Al2SbBi (space group R-3m) by hybrid DFT (HSE06) → softest optical mode frequency at q = 0 (negative if unstable) 59.52 cm^-1
HfTi5C4 (space group P3m1) by GFN1-xTB (tight binding) → softest optical mode frequency at q = 0 (negative if unstable) -51.79 cm^-1
Mg2 Tl1 Y3 (space group P-3m1, No. 164) by WC → softest optical mode frequency at q = 0 (negative if unstable) 58.38 cm^-1
CoB2SnO6 (space group R-3) by PET-OMat-S (machine-learned potential) → softest optical mode frequency at q = 0 (negative if unstable) 182.6 cm^-1
Hg1 Pb5 Se1 Te5 (space group P3m1, No. 156) by GFN1-xTB (tight binding) → softest optical mode frequency at q = 0 (negative if unstable) 38.32 cm^-1
Al6 S1 Se3 Te2 (space group P3m1, No. 156) by rev-vdW-DF2 → softest optical mode frequency at q = 0 (negative if unstable) 17.83 cm^-1
Al3 As2 B3 P4 (space group P3m1, No. 156) by DFT (PBEsol) → softest optical mode frequency at q = 0 (negative if unstable) 54.84 cm^-1
Co1 Ni3 O8 Sr1 (space group R-3m, No. 166) by CHGNet 0.3.0 (machine-learned potential) → softest optical mode frequency at q = 0 (negative if unstable) 51.98 cm^-1
La1 Ru1 Sn1 (space group P4/nmm, No. 129) by DFT (PBEsol) → softest optical mode frequency at q = 0 (negative if unstable) 73.65 cm^-1
Cd1 S2 Se2 Sn3 (space group R-3m, No. 166) by MACE-MPA-0 (machine-learned potential) → softest optical mode frequency at q = 0 (negative if unstable) 43.79 cm^-1
Au1 Sb1 Te2 (space group Cmmm, No. 65) by DFT (PBEsol) → softest optical mode frequency at q = 0 (negative if unstable) 58.65 cm^-1
Be1 Hg4 Mg1 Se6 (space group P3m1, No. 156) by SevenNet-0 (machine-learned potential) → softest optical mode frequency at q = 0 (negative if unstable) 15.12 cm^-1
Ga2 N6 Na3 Tl3 (space group P-6, No. 174) by SevenNet-l3i5 (machine-learned potential) → softest optical mode frequency at q = 0 (negative if unstable) 44.44 cm^-1
Cd2 La1 Ni1 (space group Cmcm, No. 63) by PET-OMat-S (machine-learned potential) → softest optical mode frequency at q = 0 (negative if unstable) 72.99 cm^-1
In5 Ni1 Y1 (space group P4/mmm, No. 123) by PET-OMat-S (machine-learned potential) → softest optical mode frequency at q = 0 (negative if unstable) 64.01 cm^-1
C4H4GaI3N2 (space group P-1), at 4 GPa by r2SCAN+D3(BJ) → softest optical mode frequency at q = 0 (negative if unstable) 31.41 cm^-1
LaPd3Ge (space group Imma) by PET-OMat-S (machine-learned potential) → softest optical mode frequency at q = 0 (negative if unstable) 34.73 cm^-1
Al5 Ni4 (space group P-1, No. 2) by MACE-MPA-0 (machine-learned potential) → softest optical mode frequency at q = 0 (negative if unstable) 110.9 cm^-1
Co4 Fe1 Mn3 (space group Pmmm, No. 47) by PET-OMat-S (machine-learned potential) → softest optical mode frequency at q = 0 (negative if unstable) 113.9 cm^-1
Ba2HgSe2F2 (space group P-4m2) by DFT (PBEsol) → softest optical mode frequency at q = 0 (negative if unstable) 46.27 cm^-1
As1 Hg1 Sr1 (space group P-6m2, No. 187) by DFT (PBEsol) → softest optical mode frequency at q = 0 (negative if unstable) -49.05 cm^-1
α-NbO2, P = 1.5 GPa by hybrid DFT (HSE06) → softest optical mode frequency at q = 0 (negative if unstable) 74.54 cm^-1
MoNb2AlC3 (space group R3m) by PET-OMat-S (machine-learned potential) → softest optical mode frequency at q = 0 (negative if unstable) 44.24 cm^-1
Nb1 O7 Sc1 Y2 (space group Cmcm, No. 63) by MACE-MPA-0 (machine-learned potential) → softest optical mode frequency at q = 0 (negative if unstable) -221.9 cm^-1